At the r²SCAN level, RuIr3Pt2Ni2Si8 [Cm] shows a cell volume per atom of 13.2 Å3/atom.
At the r²SCAN level, a (110) slab of Hg2SSe [I-42d] (thickness t = 10.6 Å) shows an electron affinity χ of 4.96 eV.
At the r²SCAN level, the Ga_B defect in LaNi4B [P6/mmm] (1/6 substitution) shows a substitutional energy of 1.13 eV.
At the vdW-DF2 level, a (110) film of CoPt2Cu (about 8 Å thick, with Rh for the outermost Co) shows an electron work function of 5.58 eV.
According to r²SCAN, a (110) slab of ZrCd [P4/nmm] (thickness t = 6.5 Å) has an electron work function of 3.69 eV.
At the HSEsol level, the (11-20) surface of MgCu2Se2 [R-3m] (11.7 Å film) shows a computed band-gap energy of 1.54 eV.
At the N12-SX level, SrAgO2 [C2/m] shows a computed band-gap energy of 1.60 eV.
According to SevenNet-0 (machine-learned potential), the N_O defect (site 2 of 3) in BaO6Cl2 [Fdd2] (1/24 substitution) has a substitutional energy of 3.81 eV.
At the HSE06 level, a (110) slab of Sc3ZnN [Cmcm] (thickness t = 6.3 Å) (remark: doubtful: it includes the strain energy of another functional's geometry) shows a surface formation energy of 1.46 J m-2.
At the optPBE-vdW level, a (110) slab of ScInZnSe3 [Cmcm] (thickness t = 3.7 Å) shows an E_vac − E_VBM of 5.19 eV.
At the r2SCAN+rVV10 level, a neutral Li-on-Mn antisite in Li2ScMnS4 [P2/m] (32-atom cell) shows a DOS within ~0.4 eV of EF of 0.081 states/eV per atom, a spin polarisation in the vicinity of the Fermi level of 72.89 %, a M_tot per cell of 10 Bohr magnetons and a largest atomic spin magnetic moment of 3.824 Bohr magnetons.
At the HSE06 level, the N_O defect in BaB2PbO6 [R-3] (1/24 substitution) shows a substitutional energy of 4.75 eV.